## free pair of neutral zirconium and platinum atoms, lowest state found, a positive value means Pt is the positive end of the dipole
scalar-relativistic r2SCAN results
dipole moment function μ(R) at R = 0.35 Å: -1.20 D
dipole moment function μ(R) at R = 0.4 Å: -5.48 D
dipole moment function μ(R) at R = 0.45 Å: -2.56 D
dipole moment function μ(R) at R = 0.5 Å: -1.90 D
dipole moment function μ(R) at R = 0.6 Å: -3.54 D
dipole moment function μ(R) at R = 0.7 Å: -5.15 D